When the aqueous-phase Si-H cleavage reaction between HF and the Si(SiH3)3-H cluster representing silicon (4 further explicit waters, etchant at 1 mol/L, associative path) is calculated with ωB97M-V/C-PCM//B3LYP-D4 (remark: this method missed its lab check; the change with temperature is unreliable), the log10(k_Eyring/s⁻¹) per bond at 80 °C with 1 mol/L etchant is -3.9.
When H3PO4-mediated Al–N bond scission in aqueous [Al(OH)3–NH2]⁻ (cluster model for AlN in alkaline media) (3 further explicit waters, etchant at 1 mol/L, a path on which the metal first binds the new group) is calculated with ωB97M-V/C-PCM//B3LYP-D4 (remark: this method missed its lab check; the change with temperature is unreliable; the metal has fewer neighbors than in many solids, so may react far more easily than its film; the metal may hold too few waters; ωB97M-V's barriers on metals are below measured ones), the log10(k_Eyring/s⁻¹) per bond at 80 °C with 1 mol/L etchant is 10.8 and the log10(k_Eyring/s⁻¹) per bond at 160 °C with 1 mol/L etchant is 11.3.
We ran r2SCAN-D4/SMD//B3LYP-D4 on the aqueous oxidation of the Si-Si bond of SiH2(NH2)-SiH3 (a cluster model of silicon-rich nitride) by HO2⁻ (3 further explicit waters, etchant at 1 mol/L, multistep oxidation) (remark: this method missed its lab check; the change with temperature is unreliable; probably overstates the barrier, as another protonated group would leave first) and found that its log10(k_Eyring/s⁻¹) per bond at 80 °C with 1 mol/L etchant is 5.6.
When H3O⁺-mediated Si–O bond hydrolysis in Si(CH3)F2–OSiH3 (low-k SiCOH cluster model) in aqueous solution (3 further explicit waters, etchant at 1 mol/L, associative path) is calculated with LC-ωPBE-D3(BJ)/SMD//B3LYP-D4 (remark: this method missed its lab check; the change with temperature is unreliable; probably too high, as the hydronium must stay beside the bond), the log10(k_Eyring/s⁻¹) per bond at 80 °C with 1 mol/L etchant is -3.1 and the log10(k_Eyring/s⁻¹) per bond at 160 °C with 1 mol/L etchant is -2.1.
When H3PO4-induced Si–O bond scission in Si(CH3)(OH)2–OSiH3 (low-k OSG cluster model) in water (6 further explicit waters, etchant at 1 mol/L, associative path) is calculated with LC-ωPBE-D3(BJ)/SMD//B3LYP-D4 (remark: this method missed its lab check; the change with temperature is unreliable), the log10(k_Eyring/s⁻¹) per bond at 80 °C with 1 mol/L etchant is 0.8 and the log10(k_Eyring/s⁻¹) per bond at 160 °C with 1 mol/L etchant is 1.2.
When the aqueous cleavage of the Si-C bond of SiF3-C6H5 (a cluster model of a low-k film, as made or after a plasma) by water (3 further explicit waters, in pure water, associative path) is calculated with LC-ωPBE-D3(BJ)/SMD//B3LYP-D4 (remark: this method missed its lab check; the change with temperature is unreliable), the log10(k_Eyring/s⁻¹) per bond at 80 °C in pure water is -6.2 and the log10(k_Eyring/s⁻¹) per bond at 160 °C in pure water is -4.2.
We ran DLPNO-CCSD(T)/CBS//B3LYP-D4 plus ωB97M-V/SMD solvation on the water-phase oxidation of Si-Si in the silicon model cluster SiH(SiH3)F-SiH3 by H2O2 with the F⁻ anion (3 further explicit waters, etchant at 1 mol/L, its parts already together, multistep oxidation) (remark: this method missed its lab check; the change with temperature is unreliable) and found that its log10 of the pseudo-first-order Eyring rate constant per bond in s⁻¹ at 80 °C and 1 mol/L preassociated etchant is 5.1.
When Si nitride Si-N bond cleavage by HF2⁻ (Si(OH)3-NH2 cluster, aqueous phase) (1 further explicit water, etchant at 1 mol/L, associative path) is calculated with ωB97M-V/C-PCM//B3LYP-D4 (remark: this method missed its lab check; the change with temperature is unreliable; with so few waters the barrier may be far off; ωB97M-V's Si-N barriers are far below those from measured etch rates), the log10(k_Eyring/s⁻¹) per bond at 80 °C with 1 mol/L etchant is 3.5.
We ran LC-ωPBE-D3(BJ)/SMD//B3LYP-D4 on hydrolytic cleavage of the indium–nitrogen bond of the InN model compound In(OH)2(H2O)-NH2 by H3O⁺ in aqueous acid (3 further explicit waters, etchant at 1 mol/L, hydrolysis) (remark: this method missed its lab check; the change with temperature is unreliable; the metal has fewer neighbors than in many solids, so may react far more easily than its film; the metal may hold too few waters; ωB97M-V's barriers on metals are below measured ones) and found that its log10(k_Eyring/s⁻¹) per bond at 80 °C with 1 mol/L etchant is 4.2 and its log10(k_Eyring/s⁻¹) per bond at 160 °C with 1 mol/L etchant is 5.8.
When the attack of acetic acid on the Si-N bond of the silicon nitride model cluster SiF3-N(SiH3)2 in aqueous solution, cleaving that bond (3 further explicit waters, etchant at 1 mol/L, associative path) is calculated with LC-ωPBE-D3(BJ)/SMD//B3LYP-D4 (remark: this method missed its lab check; the change with temperature is unreliable; another of the molecules may react from a side branch more easily; ωB97M-V's Si-N barriers are far below those from measured etch rates), the log10(k_Eyring/s⁻¹) per bond at 80 °C with 1 mol/L etchant is 5.1.
We ran PBE0-D3(BJ)/SMD//B3LYP-D4 on the aqueous oxidation of the Si-C bond of Si(OH)2F-CH2SiH3 (a cluster model of SiC or SiCO) by H2O2 (3 further explicit waters, etchant at 1 mol/L, multistep oxidation) (remark: this method missed its lab check; the change with temperature is unreliable) and found that its log10(k_Eyring/s⁻¹) per bond at 80 °C with 1 mol/L etchant is -7.8.
When the aqueous cleavage of the Ge-Ge bond of GeH2(OH)-GeH3 (a cluster model of germanium) by water (helped by H3PO4) (3 further explicit waters, etchant at 1 mol/L, direct path with no adduct) is calculated with PBE0-D3(BJ)/SMD//B3LYP-D4 (remark: this method missed its lab check; the change with temperature is unreliable; ωB97M-V's barriers for Ge and SiGe are far above those from measured etch rates), the log10(k_Eyring/s⁻¹) per bond at 80 °C with 1 mol/L etchant is -10.8 and the log10(k_Eyring/s⁻¹) per bond at 160 °C with 1 mol/L etchant is -8.2.